With LDA, we obtain for Hf3SnS4Se2Te2 (Cm) a calculated E_gap of 0.00 eV.
With r2SCAN, we obtain for a CoS2Cl2(001) slab (C2/m) (d_slab = 20.9 Å) (remark: doubtful: a missing or small moment may come from starting with too little spin, or none) a surface energy σ of 0.44 J/m².
With GW (G0W0 from PBEsol), we obtain for GeBi2S2Te2 (R3m) a calculated E_gap of 1.02 eV.
With MACE-MPA-0 (machine-learned potential), we obtain for Ni8Cu3 (C2/m) a formation enthalpy of 0.03 eV atom⁻¹.